DFT-PBEsol predicts that tetragonal Si₂CGe(100) [P-4m2, #115] (film thickness 8.7 Å) has a mean density of states in a window of roughly ±0.2 eV centred on EF of 0.204 states/eV per atom. revPBE gives monoclinic MoWSi₄(100) [C2/m, #12] (film thickness 15.7 Å) a mean density of states in a window of roughly ±0.2 eV centred on EF of 0.292 states/eV per atom. DFT-PBE predicts that orthorhombic PdPtSi₂(010) [Pmc2₁, #26] (film thickness 6.0 Å) has a mean density of states in a window of roughly ±0.2 eV centred on EF of 0.495 states/eV per atom. DFT-r2SCAN gives monoclinic Ti₂GeSi₃(100) [C2, #5] (film thickness 6.3 Å) a mean density of states in a window of roughly ±0.2 eV centred on EF of 0.581 states/eV per atom. DFT-r2SCAN predicts that orthorhombic nickel monosilicide(100) [Pmmn, #59] (film thickness 8.8 Å) has a mean density of states in a window of roughly ±0.2 eV centred on EF of 0.363 states/eV per atom. DFT-PBE predicts that monoclinic PdPt₅Si₃(100) [C2, #5] (film thickness 12.3 Å) has a mean density of states in a window of roughly ±0.2 eV centred on EF of 0.354 states/eV per atom. DFT-PBEsol predicts that the (100) surface of Co2ZrSi2 [I4/mmm] (3.7 Å film) has a mean density of states in a window of roughly ±0.2 eV centred on EF of 0.882 states/eV per atom. r²SCAN+rVV10 predicts that orthorhombic WNbSi₄ [Cmmm, #65] has a mean density of states in a window of roughly ±0.2 eV centred on EF of 0.244 states/eV per atom.